{"compound": "Hg", "space_group": "P6/mmm", "system": "neutral vacancy (V(Hg)) (14-fold site), 27-atom supercell", "method": "PBE", "DOS within ~0.4 eV of EF [states/eV per atom]": 0.177}
{"compound": "HfS3", "space_group": "P21/m", "system": "sheet, 1 layer", "method": "PBE0@PBE", "ionisation energy [eV]": 6.8}
{"compound": "InSe", "space_group": "R3m", "system": "2D slab, thickness of 3 layers", "method": "revPBE+D3(BJ)", "ionisation energy [eV]": 5.4}
{"compound": "α-CsCl", "space_group": "Pm-3m", "method": "PBE", "isotropic shear modulus μ (Hill approximation) [GPa]": 7.84, "VRH Young's modulus [GPa]": 19.91, "C11 [GPa]": 33.51, "C12 [GPa]": 4.92, "C44 [GPa]": 5.12, "isotropic Poisson ratio (VRH)": 0.270, "experiment": "shear modulus 10.1 GPa (298 K, Hill average of single-crystal elastic constants, ultrasonic), Young's modulus 25 GPa (cubic, polycrystal, 293 K), C11 37 GPa (CsCl type, 298 K), C12 8.82 GPa (CsCl type, single crystal, 298 K), C44 8 GPa (CsCl structure, single crystal, 298 K, adiabatic, ultrasonic), Poisson's ratio 0.27"}
{"compound": "ZnCdTe2", "space_group": "Pm", "method": "PBEsol", "average volume per atom [Å3/atom]": 31}
{"compound": "SnSiGe2O8", "space_group": "P-1", "method": "LDA", "remark": "doubtful", "hole effective mass (harmonic mean over directions) [m₀]": 3.019}
{"compound": "GeSb2Se2Te2", "space_group": "F222", "method": "PBE", "average volume per atom [Å3/atom]": 30}
{"compound": "FeCo3", "system": "(001)-oriented film, film thickness ~8 Å, {111}-oriented with respect to the parent cubic axes, Cu in place of the outermost Fe", "method": "vdW-DF-cx", "DOS within ~0.2 eV of EF [states/eV per atom]": 1.129, "spin polarization around the Fermi energy [%]": -69.72, "maximum atom-resolved spin moment [μ_B]": 1.665}
{"compound": "(001) CoNiGeSi surface", "space_group": "P2_1", "system": "9.1-Å-thick slab", "method": "PBEsol", "DOS within ~0.2 eV of EF [states/eV per atom]": 0.459}
{"compound": "Al4AsP3", "space_group": "Pm", "method": "HSE06", "remark": "doubtful: it includes the strain energy of another functional's geometry", "AlP–AlAs mixing energy (R-3m endmembers as reference) [meV per atom]": 10.36}
{"compound": "(110) half-Heusler LiMgAs surface", "system": "4.4-Å-thick slab", "method": "HSE06@PBE", "theoretical electronic band gap [eV]": 2.3}
{"compound": "(010) KCdCl3 surface", "space_group": "Pnma", "system": "4.1-Å-thick slab", "method": "PBE", "theoretical electronic band gap [eV]": 4.2}
{"compound": "chalcopyrite AgInSe2", "space_group": "I-42d", "system": "Zn substituting for Ag, 12.5% Zn", "method": "r2SCAN", "cell parameter a [Å]": 6.112, "unit cell dimension c [Å]": 12.01, "average nearest-neighbor distance at the 4-coordinate dopant site [Å]": 2.509, "change in average atomic volume [%]": -0.064}
{"compound": "Co3Ag3Sb2", "space_group": "P4mm", "system": "Sn substituting for Sb (13-fold site), 12.5% Sn", "method": "PBEsol", "DOS within ~0.4 eV of EF [states/eV per atom]": 0.892, "spin polarization around the Fermi energy [%]": -43.38, "total magnetic moment per cell [μ_B]": 14.51, "maximum atom-resolved spin moment [μ_B]": 1.557}
{"compound": "hcp In", "system": "substitutional aluminum (Al(In)), 1 out of 36", "method": "PBE", "cell parameter a [Å]": 3.381, "unit cell dimension c [Å]": 5.527, "average nearest-neighbor distance at the 12-coordinate dopant site [Å]": 3.312, "change in average atomic volume [%]": -1.015}
{"compound": "In3AlO6", "space_group": "R3", "method": "PBEsol", "cell parameter a [Å]": 5.325, "unit cell dimension c [Å]": 14.04}
{"compound": "SnPtSe4", "space_group": "C2/m", "system": "2D slab, 1L", "method": "PBE+D3(BJ)", "ionisation energy [eV]": 5.4}
{"compound": "InGa2P3", "space_group": "I-4m2", "method": "PET-OMAD-S (machine-learned potential)", "enthalpy of formation [eV per atom]": -0.3}
{"compound": "Sr2NCl", "space_group": "R-3m", "system": "carbon atom occupying a nitrogen lattice site (C(N)), +1% (0001) epitaxial strain, dopant fraction 1/7", "method": "r2SCAN+D3(BJ)", "total magnetic moment per cell [μ_B]": 1, "maximum atom-resolved spin moment [μ_B]": 0.325}
{"compound": "W2S3Te", "space_group": "P3m1", "system": "neutral missing sulfur atom (V(S)) (site 3 of 3), 24-atom supercell", "method": "PBE0", "theoretical widest band gap in the vicinity of the Fermi level [eV]": 1.078, "theoretical energy gap between occupied and unoccupied states [eV]": 1.078, "maximum atom-resolved spin moment [μ_B]": 0.003}
{"compound": "SnSi4C5", "space_group": "R3m", "method": "PBEsol", "cell parameter a [Å]": 3.179, "unit cell dimension c [Å]": 39.09, "ρ [g/cm^3]": 4.237, "average nearest-neighbor distance [Å]": 1.900, "mean bond length at the Sn site for 4-fold coordination [Å]": 2.087}
{"compound": "MoReSe4", "space_group": "Pmma", "system": "2D slab, thickness of 2 layers", "method": "LDA", "work function φ [eV]": 4.5}
{"compound": "(11-20) Si2CGe surface", "space_group": "P3m1", "system": "5.3-Å-thick slab", "method": "optB86b-vdW", "work function φ [eV]": 5.2}
{"compound": "Hf2ZrSSe5", "space_group": "Cm", "system": "2D slab, 1L", "method": "HSE06@PBE", "theoretical electronic band gap [eV]": 1.5}